Computed values

Task: estimate the DFT (PBEsol) result for F segregant at the Σ11 (113)[1-10] STGB in fcc Rh (one solute atom per 0.84 nm²) (remark: the same calculation in r2SCAN missed its lab check).
Answer: segregation energy at the most stable site, relative to a substitutional site in bulk Rh (negative = favorable segregation) -0.80 eV

Task: estimate the rev-vdW-DF2 result for bond cleavage in adsorbed MoBr4 yielding MoBr3* + Br* on the Mo/Si termination of tetragonal MoSi2(110) (remark: this method puts whole depositions too far uphill).
Answer: reaction energy relative to isolated adsorbed species, without coadsorbate interactions 0.37 eV

Q: What does DFT (PBEsol) give for TiN [Fm-3m] (in tension along [110], other stresses relaxed) (remark: the same calculation in r2SCAN missed its lab check; in r2SCAN an instability sets in before the peak)?
A: The ideal tensile strength (ITS, first local maximum in true stress) is 58.9 GPa.

Task: estimate the HSE06-D3(BJ)//r2SCAN+rVV10 result for the reaction ZnCl2(N2H4)2* + 2 H* (on O) → Zn vacancy holding 2 H + ZnCl2(N2H4)2(g) at a top Zn atom (originally bonded to 3 O) on clean (10-10) facet of wurtzite-structure ZnO (1.34 nm² cell) (remark: not checked against measurements; a state may be metastable; the last uptake includes an O atom's return to its site).
Answer: desorption energy (E_des) of the etch product 3.58 eV

Q: What does transition-state theory on rev-vdW-DF2//r2SCAN+rVV10 give for the etch step (*Si)(*SiH)2SiH + H2O(g) → (*Si)(*SiH)2Si(OH) + H2(g) (H2O replacing H) on Si(110), with one H on each top Si atom (1.25 nm² cell) (remark: r2SCAN+rVV10 missed its lab check on barriers)?
A: The log10 reaction rate (s⁻¹ per free site, from gas, 1 Torr, 25 °C) is -19.2, the log10 reaction rate (s⁻¹ per free site, from gas, 1 Torr, 250 °C) is -10.0, the log10 reaction rate (s⁻¹ per free site, from gas, 1 Torr, 600 °C) is -5.0 and the log base 10 of the per-second reaction rate constant of the adsorbed species at 25 °C is -13.1.

Q: What does transition-state theory on rev-vdW-DF2//r2SCAN+rVV10 give for HfCl4 adsorbed on a full inhibitor layer of pyridine (bound by pyridine → C5H4N* + ½ H2; 4.7 per nm²), less one molecule per cell, on bare W(110) (1.48 nm² cell, gas at 10 Pa) (remark: not checked against measurements; the inhibitors move aside, over an unknown barrier; with estimated vibrations)?
A: The base-10 logarithm of the equilibrium fractional coverage of the intact adsorbate at 250 °C, without reactions is 0.0.

Task: estimate the RPBE//rev-vdW-DF2 result for the reaction CCHCHCHC* + O* → CCHCHCC* + OH* on Mo(110).
Answer: transition-state energy relative to the separately adsorbed reactants 1.85 eV

Q: What does RPBE on r2SCAN geometries give for Mo_Cu in copper dialuminide [#140] (rich limits set by the pure elements or spontaneous vacancies, ignoring other compounds) (remark: not checked against measurements)?
A: The defect formation energy of dissolved Mo, Cu-rich chemical potentials, bulk Mo reference is 1.11 eV and the defect formation energy of dissolved Mo, Al-rich chemical potentials, bulk Mo reference is 0.65 eV.

Q: What does transition-state theory on optB88-vdW//r2SCAN+rVV10 give for the reaction O-H* + CoCp2 → O-Co(C5H5)* + CpH (CoCp2 = bis(cyclopentadienyl)cobalt) at a full inhibitor layer of bis(dimethylamino)dimethylsilane (bound by SiMe2(NMe2)2 + H* → SiC4H12N* + C2H7N; 2.1 per nm²) on amorphous SiO2 surface with an OH density of 4.1 nm⁻² (1.45 nm² cell, gas at 10 Pa) (remark: not checked against measurements; one patch of a glass that a learned potential made; the slab has a lower form; with estimated vibrations)?
A: The Arrhenius parameter E_a for the rate constant from the adsorbed state at 250 °C is 2.49 eV, the base-10 logarithm of the unimolecular rate constant from the adsorbed state in s⁻¹ at 250 °C is -12.7, the log10 k_r (reverse reaction, k_r in s⁻¹) at 250 °C is 0.0, the Arrhenius activation energy for desorption of the gaseous product at 250 °C is 0.69 eV, the log10 of the first-order rate constant for desorption of the gaseous product in s⁻¹ at 250 °C is 12.1 and the log10 of the reaction probability at 250 °C is -20.6.

Task: estimate the LAK on r2SCAN geometries result for an O atom (neighbours Ga at 1.89 Å (which has 3 O), Ga at 1.95 Å (4 O), Ga at 1.97 Å (6 O), Zn at 2.04 Å (4 O); 2.46 Å from the defect) at an O vacancy (charge +1; the missing O was bonded to 3 Ga and 1 Zn; nearest metals Ga at 1.7 Å, Ga at 2.1 Å, Ga at 2.1 Å, Zn at 2.7 Å and Ga at 3.5 Å) in amorphous gallium-zinc oxide (5:1 Ga:Zn) (remark: a learned potential made the glass; this form is never the stable one in HSE06).
Answer: s-like net spin within the atom's PAW radius 0.006 electrons and p-orbital spin population in the atom's PAW sphere 0.053 electrons

Q: What does RPBE//rev-vdW-DF2 give for the reaction AlH3I* → AlH3* + I* on Al-terminated Al3Ta(110)?
A: The transition-state energy relative to the adsorbed reactant is 0.14 eV.

Q: What does rev-vdW-DF2 give for stepped Ru(10-15) with one Ru atom at a depth of 3.9 Å replaced by Br (remark: this method missed its lab check on pure metals)?
A: The Br_Ru defect formation energy with chemical potentials fixed by gas-phase HBr minus ½ H2 for Br and the elemental solid for Ru is 4.07 eV.

Q: What does r2SCAN+rVV10//rev-vdW-DF2 give for cleavage of hydrogen from surface-bound CH2CCH, with CHCCH and H both staying adsorbed, on RuAl(100) terminated by aluminum (remark: not checked against measurements)?
A: The reaction energy relative to isolated adsorbed species, without coadsorbate interactions is 0.86 eV.

Task: estimate the r2SCAN meta-GGA result for fluorine interstitial (F_i) in a-In-Ga-Zn-O with In:Ga:Zn = 2:1:3 (at a site where it rests at charge -1 as a fluoride ion, with F bonded to Zn at 2.13 Å, Zn at 2.21 Å, In at 2.21 Å, Fermi level at the conduction band minimum, against ½F2) (remark: a learned potential made the glass; not checked against measurements; one site in one model).
Answer: E_f (q = -1) -3.20 eV

Task: estimate the HSE06 hybrid DFT result for Tb-doped monoclinic Hf0.5Zr0.5O2 (P21/c) with Tb on 12.5% of cation sites and charge-compensating vacancies on 3.12% of O sites (stress-free, one quasi-random Hf14Zr14Tb4O62 cell).
Answer: mean static dielectric constant at fixed strain 18.1, smallest principal component of the clamped static dielectric tensor 15.8, middle principal static relative permittivity at fixed strain 18.4 and highest principal static relative permittivity at constant strain 20.0

Task: estimate the scalar-relativistic Hartree-Fock result for a pair of neutral Co and Pt atoms in vacuum (lowest electronic state found, head-on collision, by centre-of-mass energy) (remark: not checked against measurements).
Answer: closest-approach distance at 300 eV 0.864 Å, closest-approach distance at 1000 eV 0.651 Å and closest-approach distance at 3000 eV 0.4758 Å